DFT results

[PBE0-D3(BJ)//ωB97X-D3(BJ)] gas-phase BBr3 fragmenting into BBr2 and atomic bromine (remark: not checked against measurements): bond strength (BDE, 0 K) = 4.19 eV